Compound  Space group  Case  Theory  Remark  ω_max(Γ) [cm⁻¹]
TaVWRu intermetallic  P4mm  uniaxial strain ∥ [110]: -3%  PET-MAD-S 1.6 (machine-learned potential)  without LO-TO splitting  285
SnPtSSe3  P3m1  -  LDA  doubtful: it relaxed to a cell whose proportions differ from the given one's by over 8%; without LO-TO splitting  301
cesium thallium iodide (CsTlI₂)  R3m  -  PBEsol  without LO-TO splitting  70
ScAu₂Zn intermetallic  P4/mmm  -  PBEsol  without LO-TO splitting  209
sodium calcium lanthanum fluoride (NaCaLaF₆)  P3  biaxially strained by -3% in the (0001) plane, cell otherwise fixed  PBEsol  without LO-TO splitting  428
BAlAs₂  Pmm2  (001) plane strained biaxially by -3%  PBEsol  without LO-TO splitting  645
Co₄NiAu intermetallic  P4/mmm  -  MACE-MPA-0 (machine-learned potential)  without LO-TO splitting  219
VGeO4  I-4  -3% uniaxial strain along [001]  PET-OMat-S (machine-learned potential)  without LO-TO splitting  874
Cd₃Zn₃S₂Te₄  Cm  -  PBEsol  without LO-TO splitting  280
potassium rhodium telluride (KRhTe₂)  P-3m1  -  PET-MAD-S 1.6 (machine-learned potential)  without LO-TO splitting  195
1T-HfSe₂  -  -  optB86b-vdW  without LO-TO splitting  216
Sc2CuAgSn2S6  Cm  +2% uniaxial strain along [100], other dimensions held  r2SCAN  without LO-TO splitting  352
Co₂PdSn₄ intermetallic  R-3m  (0001) plane strained biaxially by +0.75%  MACE-MPA-0 (machine-learned potential)  without LO-TO splitting  195
Na2LiInBr2Cl4  P1  +0.8% uniaxial strain along [100]  PBEsol  without LO-TO splitting  272
lithium tin oxide (Li₂SnO₃)  Cmmm  -  PBEsol  without LO-TO splitting  609
InSbTe₃  R3m  shear strain of +3% between the [1-100] and [0001] directions  r²SCAN+D3(BJ)  without LO-TO splitting  170
TaAu intermetallic  Cmcm  with the lattice vectors of TaPt  HSE06  without LO-TO splitting  205
cobalt iodide (CoI₃)  R-3  at p = 1.5 GPa  vdW-DF-cx  without LO-TO splitting  243
IrPtGe  F-43m  -  LDA  without LO-TO splitting  259
NiAgIn4  P4/mmm  -  PET-OMat-S (machine-learned potential)  without LO-TO splitting  172
yttrium lutetium aluminum oxide (Y₂LuAlO)  P4/mmm  at p = 15 GPa  PBEsol  without LO-TO splitting  552
magnesium zirconium nitride (Mg₂ZrN₂)  P-3m1  uniaxial strain ∥ [0001]: -2%  PBEsol  without LO-TO splitting  484
ZrW intermetallic  Fd-3m  -  HSE06  without LO-TO splitting  205
Ta₃Mo intermetallic  Immm  -  EAM (force field)  without LO-TO splitting  199
AgAl4  R-3m  -  PBEsol  without LO-TO splitting  318
HfRuAl2  F-43m  -  PET-OMAD-S (machine-learned potential)  without LO-TO splitting  317
Ca2OTe  I-42d  on the lattice of Cd2OTe  r2SCAN  without LO-TO splitting  515
zirconium ruthenium nitride (ZrRuN)  P4/nmm  -  HSE06  without LO-TO splitting  640
V₂MoFe intermetallic  Fm-3m  with the lattice vectors of V₂CrFe  SevenNet-0 (machine-learned potential)  without LO-TO splitting  255
rubidium potassium rhenium oxide (RbK₂ReO₄)  I-4  at p = 15 GPa  r2SCAN  without LO-TO splitting  923
strontium bismuth gallium oxide (SrBi₂Ga₂O₇)  R32  -  PBEsol  without LO-TO splitting  811
cesium lutetium oxide (CsLuO₂)  P6₃/mmc  -  PET-OMAD-S (machine-learned potential)  without LO-TO splitting  448